Hf2ZrSiC4 (space group R3m); DFT (r2SCAN); volume: 11.6 Å³ per atom
BiSnTe3 (space group P2_1/m); DFT (PBEsol); volume: 33.3 Å³ per atom